First-principles data

* amorphous In-Zn-O with In:Zn = 1:3, O atom (bonded to 1 In and 2 Zn; 3.20 Å from the defect) at an O vacancy (charge 0; the missing O was bonded to 1 In and 3 Zn; nearest metals Zn at 1.8 Å, Zn at 1.9 Å, In at 2.2 Å, Zn at 2.8 Å and Zn at 3.4 Å): LAK on r²SCAN geometries (remark: such values missed their lab check; a learned potential made the glass) nuclear quadrupole coupling constant C_Q of ¹⁷O 4.07 MHz
* OH adsorbed on Rh(211) precovered with 2.8 CH2CHCH2 per nm², 1.07 nm² cell: optB88-vdW//rev-vdW-DF2 (remark: the same calculation in rev-vdW-DF2 missed its lab check on clean surfaces) E$_f$ (vs. H$_2$O(g), H$_2$(g)) -0.33 eV, ΔΔE_ads vs. clean surface (positive = weaker binding) 0.29 eV